DFT (r2SCAN) gives P at the Rh/TaN coincidence phase boundary, (111) plane of Rh against the Ta-terminated (0001) plane of WC-type TaN (on the most loosely packed Rh site, 1.00 nm²/solute, 16:13 matched surface cells, rotated 13.9°, TaN strained by 1.5%/1.5%) (remark: not checked against measurements; an idealized interface, with no sites tried inside the TaN) a segregation energy from a substitutional site in bulk Rh (negative if bound) of -0.38 eV.

RPBE predicts that Ag at the Σ5 (001) twist grain boundary in fcc Rh (1 solute atom per 0.72 nm²) (remark: the same calculation in r2SCAN missed its lab check) has a segregation energy from a substitutional site in bulk Rh (negative if bound) (most stable site) of -0.67 eV.

DFT (r2SCAN) predicts that Cl at the Rh(111)/β-Si3N4(0001) coincidence interface (most stable interstitial site, one solute atom per 1.56 nm², matched at 25:3 surface cells, rotated by 30°, Si3N4 strained by 2% and 2%) (remark: not checked against measurements; an idealized interface, with no sites tried inside the Si3N4) has a segregation energy from a substitutional site in bulk Rh (negative if bound) of -1.58 eV.

DFT (r2SCAN) predicts that P at the coincidence heterointerface of Rh(111) on Si-terminated 3C-SiC(111) (Γ = 1/0.75 atoms/nm², 4:3 interface supercell, twisted by 30°, SiC lattice strained 0.7% and 0.7%) (remark: not checked against measurements; an idealized interface, with no sites tried inside the SiC) has a segregation energy from a substitutional site in bulk Rh (negative if bound) (most stable site) of -0.68 eV.

DFT (PBEsol) gives Sn at the Rh(111)/α-Al2O3(0001) coincidence interface with Al-terminated α-Al2O3 (Γ = 1/0.75 atoms/nm², 3:1 interface supercell, twisted by 30°, Al2O3 lattice strained -2.2% and -2.2%) (remark: not checked against measurements; an idealized interface, with no sites tried inside the Al2O3; the cell's two interfaces act on each other across the thin layer; a lower structure may exist; a lower, rearranged form isn't counted) a segregation energy from a substitutional site in bulk Rh (negative if bound) (most stable site) of -0.24 eV.

DFT (r2SCAN) gives Co segregant at the Ti-terminated Rh(111)/TiN(111) coincidence interface (on the most loosely packed Rh site, 1.00 nm²/solute, 16:13 matched surface cells, rotated 13.9°, TiN strained by -0.4%/-0.4%) (remark: not checked against measurements; an idealized interface, with no sites tried inside the TiN) a segregation energy from a substitutional site in bulk Rh (negative if bound) of 0.28 eV.